Computed values

Q: What does DFT-r2SCAN give for the Au3V(0001) surface [P6_3/mmc] (9.2 Å film) (remark: not the ground state)?
A: The mean distance to the nearest neighbour is 2.842 Å, the distance between the film's outermost nuclei is 7.211 Å and the shortest distance between two atoms is 2.805 Å.

Q: What does N12 give for an ultrathin sheet of Mo2S10W3 [Cm] (1 layer)?
A: The ionization potential is 5.64 eV.

Q: What does DFT-r2SCAN give for Ag6Cd2HgSn3S6Se6 [P1]?
A: The energy of mixing from Ag2HgSnS2Se2 and Ag2CdSnS2Se2 in the P1 structure is -0.763 meV/atom.

Q: What does PBEsol+D3(BJ) give for the SSe3Zn4(11-20) surface [P3m1] (7.9 Å film)?
A: The electron affinity is 3.59 eV.